* Co3Nb (Pm-3m), on the lattice of NbZn3: MACE-MPA-0 (machine-learned potential) shear modulus (VRH average) 36.13 GPa, Hill-averaged Young's modulus 85.37 GPa, c11 74.89 GPa, c12 29.54 GPa, c44 49.38 GPa, Poisson's ratio (Hill) 0.181
* Co3Pd (P-3m1), -1.5% uniaxial strain along [0001]: DFT-PBEsol avg. transverse strain εT 0.397 %